DFT results

amorphous indium zinc oxide with an atomic In:Zn ratio of 1:5, Zn atom (neighbours O at 1.91, 1.94, 1.99 and 2.00 Å; nearest metal Zn at 2.88 Å; 5.05 Å from the defect) at an O vacancy (charge +1; the missing O was bonded to 4 Zn; nearest metals Zn at 1.9 Å, Zn at 1.9 Å, Zn at 2.0 Å, Zn at 2.1 Å and Zn at 3.5 Å) by LAK on r²SCAN geometries (remark: not checked against measurements; a learned potential made the glass; it may ionize in a larger cell; the isotropic part lacks core polarization; this form is never the stable one in HSE06) -> isotropic ⁶⁷Zn hyperfine coupling 15.6 MHz, principal ⁶⁷Zn hyperfine value (smallest in size) 14.2 MHz, principal ⁶⁷Zn hyperfine value (middle in size) 14.8 MHz, principal ⁶⁷Zn hyperfine value (largest in size) 17.9 MHz
amorphous Ga-Zn oxide (Ga:Zn = 1:5), Zn atom (neighbours O at 1.96, 1.99, 2.00 and 2.02 Å; nearest metal Ga at 2.94 Å; 4.1 Å from the defect) at interstitial H (charge 0; as H on metal; nearest metals Zn at 1.7 Å, Zn at 1.7 Å, Zn at 2.4 Å, Ga at 3.0 Å and Ga at 3.3 Å) by HSE06 on r²SCAN geometries (remark: a learned potential made the glass; the isotropic part lacks core polarization; this form is never the stable one in HSE06) -> isotropic ⁶⁷Zn hyperfine coupling -7.2 MHz, principal ⁶⁷Zn hyperfine value (smallest in size) -5.9 MHz, principal ⁶⁷Zn hyperfine value (middle in size) -7.3 MHz, principal ⁶⁷Zn hyperfine value (largest in size) -8.4 MHz
amorphous InGaZnO_x (In/Ga/Zn molar ratio 1/2/1), Zn atom (neighbours O at 1.84, 1.91 and 1.99 Å; nearest metal Ga at 2.73 Å; 2.0 Å from the defect) at an O vacancy (charge +1; the missing O was bonded to 1 In, 1 Ga and 1 Zn; nearest metals In at 1.9 Å, Zn at 2.0 Å, Ga at 2.6 Å, Ga at 3.7 Å and Ga at 3.9 Å) by DFT-r2SCAN (remark: not checked against measurements; a learned potential made the glass; the isotropic part lacks core polarization; this form is never the stable one in HSE06) -> isotropic ⁶⁷Zn hyperfine coupling -20.9 MHz, principal ⁶⁷Zn hyperfine value (smallest in size) -15.1 MHz, principal ⁶⁷Zn hyperfine value (middle in size) -18.9 MHz, principal ⁶⁷Zn hyperfine value (largest in size) -28.9 MHz
amorphous gallium zinc oxide with an atomic Ga:Zn ratio of 1:2, Zn atom (neighbours O at 1.92, 1.94, 2.03 and 2.14 Å; H at 1.83 Å; nearest metal Zn at 2.79 Å; 1.83 Å from the defect) at interstitial H (charge 0; as H on metal; nearest metals Zn at 1.7 Å, Zn at 1.8 Å, Zn at 1.9 Å, Zn at 2.8 Å and Zn at 3.5 Å) by DFT-r2SCAN (remark: a learned potential made the glass; the structure isn't a minimum in HSE06; the isotropic part lacks core polarization; this form is never the stable one in HSE06) -> isotropic ⁶⁷Zn hyperfine coupling -7.7 MHz, principal ⁶⁷Zn hyperfine value (smallest in size) 0.8 MHz, principal ⁶⁷Zn hyperfine value (middle in size) -8.7 MHz, principal ⁶⁷Zn hyperfine value (largest in size) -15.3 MHz
underdense amorphous InGaZnO4 of density 5.24 g/cm³, Zn atom (neighbours O at 1.87 and 1.91 Å; nearest metal In at 2.91 Å; 1.84 Å from the defect) at an O vacancy holding one H (charge 0; as H on metal; the missing O was bonded to 1 In and 2 Zn; nearest metals Zn at 1.8 Å, In at 1.9 Å, Zn at 2.1 Å, Zn at 2.5 Å and Zn at 3.2 Å) by DFT-r2SCAN (remark: not checked against measurements; a learned potential made the glass; the isotropic part lacks core polarization; this form is never the stable one in HSE06) -> isotropic ⁶⁷Zn hyperfine coupling 202 MHz, principal ⁶⁷Zn hyperfine value (smallest in size) 192 MHz, principal ⁶⁷Zn hyperfine value (middle in size) 197 MHz, principal ⁶⁷Zn hyperfine value (largest in size) 217 MHz
amorphous InGaZnO_x (In/Ga/Zn molar ratio 2/1/3), Zn atom (neighbours O at 1.92, 1.93, 1.99 and 2.14 Å; H at 1.88 Å; nearest metal Zn at 2.64 Å; 1.88 Å from the defect) at interstitial H (charge 0; as H on metal; nearest metals Zn at 1.6 Å, Zn at 1.7 Å, Zn at 1.9 Å, Zn at 3.2 Å and Zn at 3.2 Å) by DFT-r2SCAN (remark: a learned potential made the glass; the structure isn't a minimum in HSE06; the isotropic part lacks core polarization; this form is never the stable one in HSE06) -> isotropic ⁶⁷Zn hyperfine coupling -16.5 MHz, principal ⁶⁷Zn hyperfine value (smallest in size) -9.5 MHz, principal ⁶⁷Zn hyperfine value (middle in size) -18.8 MHz, principal ⁶⁷Zn hyperfine value (largest in size) -21.3 MHz
amorphous gallium zinc oxide with an atomic Ga:Zn ratio of 1:1, Zn atom (neighbours O at 1.91, 1.96, 2.06 and 2.07 Å; nearest metal Zn at 2.64 Å; 4.39 Å from the defect) at an O vacancy holding one H (charge 0; as H on metal; the missing O was bonded to 2 Ga and 2 Zn; nearest metals Ga at 1.6 Å, Ga at 1.7 Å, Zn at 2.1 Å, Zn at 2.4 Å and Zn at 2.9 Å) by HSE06 on r²SCAN geometries (remark: not checked against measurements; a learned potential made the glass; the isotropic part lacks core polarization; this form is never the stable one in HSE06) -> isotropic ⁶⁷Zn hyperfine coupling 26.6 MHz, principal ⁶⁷Zn hyperfine value (smallest in size) 25.7 MHz, principal ⁶⁷Zn hyperfine value (middle in size) 25.8 MHz, principal ⁶⁷Zn hyperfine value (largest in size) 28.2 MHz
amorphous In-Ga-Zn oxide (In:Ga:Zn = 1:3:6), Zn atom (neighbours O at 1.93, 1.98, 2.02 and 2.19 Å; H at 1.80 Å; nearest metal Zn at 2.85 Å; 1.8 Å from the defect) at interstitial H (charge 0; as H on metal; nearest metals Zn at 1.8 Å, Zn at 1.8 Å, Ga at 2.4 Å, Ga at 2.7 Å and Zn at 3.0 Å) by HSE06 on r²SCAN geometries (remark: a learned potential made the glass; the structure isn't a minimum in HSE06; the isotropic part lacks core polarization; this form is never the stable one in HSE06) -> isotropic ⁶⁷Zn hyperfine coupling -34.8 MHz, principal ⁶⁷Zn hyperfine value (smallest in size) -22.6 MHz, principal ⁶⁷Zn hyperfine value (middle in size) -38.3 MHz, principal ⁶⁷Zn hyperfine value (largest in size) -43.6 MHz
amorphous InGaZnO_x (In/Ga/Zn molar ratio 5/1/6), metal with the most spin at an O vacancy (charge +1) by LAK on r²SCAN geometries (remark: not checked against measurements; a learned potential made the glass; the isotropic part lacks core polarization; such forms are almost never the stable ones; most sites may ionize in a larger cell) -> isotropic ⁶⁷Zn hyperfine coupling (mean over 4 sites where that is Zn) 193 MHz, isotropic ⁶⁷Zn hyperfine coupling (lowest of 4 sites where that is Zn) 140 MHz, isotropic ⁶⁷Zn hyperfine coupling (highest of 4 sites where that is Zn) 259 MHz, scatter (1σ) of the isotropic ⁶⁷Zn hyperfine coupling (over 4 sites where that is Zn) 56 MHz, isotropic ⁶⁹Ga hyperfine coupling (mean over 5 sites where that is Ga) 1307 MHz, isotropic ⁶⁹Ga hyperfine coupling (lowest of 5 sites where that is Ga) 578 MHz
amorphous InGaZnO_x (In/Ga/Zn molar ratio 5/1/3), Zn atom (neighbours O at 1.95, 1.98, 2.00 and 2.01 Å; H at 1.79 Å; nearest metal Ga at 2.84 Å; 1.79 Å from the defect) at interstitial H (charge 0; as H on metal; nearest metals Zn at 1.8 Å, In at 2.0 Å, In at 2.7 Å, Zn at 2.9 Å and Zn at 3.6 Å) by LAK on r²SCAN geometries (remark: a learned potential made the glass; the structure isn't a minimum in HSE06; the isotropic part lacks core polarization; this form is never the stable one in HSE06) -> isotropic ⁶⁷Zn hyperfine coupling -53.3 MHz, principal ⁶⁷Zn hyperfine value (smallest in size) -39.4 MHz, principal ⁶⁷Zn hyperfine value (middle in size) -48.5 MHz, principal ⁶⁷Zn hyperfine value (largest in size) -72.0 MHz
amorphous indium zinc oxide with an atomic In:Zn ratio of 5:1, Zn atom (neighbours O at 1.94, 2.03 and 2.07 Å; H at 1.72 and 1.77 Å; nearest metal Zn at 2.82 Å; 1.72 Å from the defect) at an O vacancy holding two H (charge +1; as two H on metals; the missing O was bonded to 4 In and 1 Zn; nearest metals Zn at 1.9 Å, In at 2.4 Å, In at 2.6 Å, In at 2.8 Å and In at 2.8 Å) by LAK on r²SCAN geometries (remark: a learned potential made the glass; the structure isn't a minimum in HSE06; the isotropic part lacks core polarization; this form is never the stable one in HSE06) -> isotropic ⁶⁷Zn hyperfine coupling -55.7 MHz, principal ⁶⁷Zn hyperfine value (smallest in size) -40.9 MHz, principal ⁶⁷Zn hyperfine value (middle in size) -57.3 MHz, principal ⁶⁷Zn hyperfine value (largest in size) -69.1 MHz
amorphous indium zinc oxide with an atomic In:Zn ratio of 1:3, Zn atom (neighbours O at 1.96, 1.96, 2.14, 2.25 and 2.45 Å; H at 2.00 Å; nearest metal Zn at 2.74 Å; 2.0 Å from the defect) at interstitial H (charge 0; as H on metal; nearest metals Zn at 1.7 Å, Zn at 2.0 Å, Zn at 2.2 Å, Zn at 2.7 Å and Zn at 2.8 Å) by DFT-r2SCAN (remark: a learned potential made the glass; the structure isn't a minimum in HSE06; the isotropic part lacks core polarization; this form is never the stable one in HSE06) -> isotropic ⁶⁷Zn hyperfine coupling -26.6 MHz, principal ⁶⁷Zn hyperfine value (smallest in size) -22.7 MHz, principal ⁶⁷Zn hyperfine value (middle in size) -27.1 MHz, principal ⁶⁷Zn hyperfine value (largest in size) -30.0 MHz
amorphous Ga-Zn oxide (Ga:Zn = 2:1), Zn atom (neighbours O at 1.93, 1.97 and 1.99 Å; nearest metal Ga at 2.96 Å; 1.99 Å from the defect) at an O vacancy (charge +1; the missing O was bonded to 2 Ga and 1 Zn; nearest metals Ga at 1.9 Å, Zn at 2.0 Å, Ga at 2.2 Å, Ga at 3.2 Å and Ga at 3.5 Å) by LAK on r²SCAN geometries (remark: not checked against measurements; a learned potential made the glass; the isotropic part lacks core polarization; this form is never the stable one in HSE06) -> isotropic ⁶⁷Zn hyperfine coupling 30.8 MHz, principal ⁶⁷Zn hyperfine value (smallest in size) 24.8 MHz, principal ⁶⁷Zn hyperfine value (middle in size) 26.8 MHz, principal ⁶⁷Zn hyperfine value (largest in size) 40.7 MHz
amorphous In-Ga-Zn oxide (In:Ga:Zn = 1:1:2), Zn atom (neighbours O at 1.87, 1.88 and 1.91 Å; nearest metal Zn at 2.89 Å; 2.07 Å from the defect) at an O vacancy (charge +1; the missing O was bonded to 1 Ga and 2 Zn; nearest metals Ga at 1.9 Å, Zn at 2.1 Å, Zn at 2.5 Å, Zn at 3.2 Å and Ga at 3.3 Å) by HSE06 on r²SCAN geometries (remark: not checked against measurements; a learned potential made the glass; the isotropic part lacks core polarization; this form is never the stable one in HSE06) -> isotropic ⁶⁷Zn hyperfine coupling 26.4 MHz, principal ⁶⁷Zn hyperfine value (smallest in size) 22.0 MHz, principal ⁶⁷Zn hyperfine value (middle in size) 22.9 MHz, principal ⁶⁷Zn hyperfine value (largest in size) 34.2 MHz
amorphous InGaZnO_x (In/Ga/Zn molar ratio 1/3/2), Zn atom (neighbours O at 1.93, 1.97, 2.02 and 2.31 Å; nearest metal Ga at 2.87 Å; 1.96 Å from the defect) at an O vacancy (charge +1; the missing O was bonded to 2 Ga and 1 Zn; nearest metals Ga at 1.7 Å, Ga at 1.8 Å, Zn at 2.0 Å, Ga at 2.7 Å and Zn at 3.4 Å) by HSE06 on r²SCAN geometries (remark: not checked against measurements; a learned potential made the glass; the isotropic part lacks core polarization; this form is never the stable one in HSE06) -> isotropic ⁶⁷Zn hyperfine coupling 42.8 MHz, principal ⁶⁷Zn hyperfine value (smallest in size) 35.2 MHz, principal ⁶⁷Zn hyperfine value (middle in size) 35.5 MHz, principal ⁶⁷Zn hyperfine value (largest in size) 57.7 MHz
amorphous In-Ga-Zn oxide (In:Ga:Zn = 1:1:4), Zn atom (neighbours O at 1.94, 1.97 and 2.00 Å; nearest metal Zn at 2.95 Å; 1.91 Å from the defect) with the most spin in its sphere at an O vacancy (charge +1; the missing O was bonded to 4 Zn; nearest metals Zn at 1.8 Å, Zn at 1.9 Å, Zn at 2.0 Å, Zn at 3.0 Å and Zn at 3.3 Å) by HSE06 on r²SCAN geometries (remark: not checked against measurements; a learned potential made the glass; it may ionize in a larger cell; the isotropic part lacks core polarization; this form is never the stable one in HSE06) -> isotropic ⁶⁷Zn hyperfine coupling 426 MHz, principal ⁶⁷Zn hyperfine value (smallest in size) 416 MHz, principal ⁶⁷Zn hyperfine value (middle in size) 417 MHz, principal ⁶⁷Zn hyperfine value (largest in size) 443 MHz
amorphous InGaZnO_x (In/Ga/Zn molar ratio 2/1/2), Zn atom (neighbours O at 1.93, 1.96 and 2.01 Å; nearest metal Zn at 2.81 Å; 1.47 Å from the defect) with the most spin in its sphere at an O vacancy (charge +1; the missing O was bonded to 1 In and 3 Zn; nearest metals Zn at 1.5 Å, Zn at 2.1 Å, In at 2.5 Å, Zn at 3.5 Å and Ga at 3.6 Å) by LAK on r²SCAN geometries (remark: not checked against measurements; a learned potential made the glass; it may ionize in a larger cell; the isotropic part lacks core polarization; this form is never the stable one in HSE06) -> isotropic ⁶⁷Zn hyperfine coupling 396 MHz, principal ⁶⁷Zn hyperfine value (smallest in size) 384 MHz, principal ⁶⁷Zn hyperfine value (middle in size) 386 MHz, principal ⁶⁷Zn hyperfine value (largest in size) 419 MHz